First-principles data

formula	symmetry	method	modulus of rigidity (G) [GPa]	tensile modulus [GPa]
actinium fluoride	P6₃/mmc	r²SCAN+rVV10	40	106
lithium monoboride	P6₃/mmc	r²SCAN+rVV10	44	110
C15 Ir₂Lu	-	GGA-PBE	95.9	249
PbCs₂TeO₆	Fm3̄m	r²SCAN+rVV10	53	132
alpha-gallium germanium telluride	-	r²SCAN+rVV10	21	52
aluminum tetraoxycarbide	Cc	r²SCAN	76.6	194
HfPdGa	P-62c	r²SCAN	72.5	189
TiFe	Pm-3m	r²SCAN	117	295
LuInIr2S6	R3	r²SCAN	41	110
PtRb₂C₄	P3̄m1	r²SCAN+rVV10	17	45
Zr₃YGdN₅	R3m	r²SCAN	144	355
V₂SiC	P6₃/mmc	r²SCAN	132	330
Os₃ReY₂	P6₃/mmc	GGA-PBE	46	130
Ca2Co4GaP3	Amm2	r²SCAN	72	169
vanadium dioxide chloride	Ima2	r²SCAN+U	25	66
MgSbO₄H	Pm	r²SCAN	92	224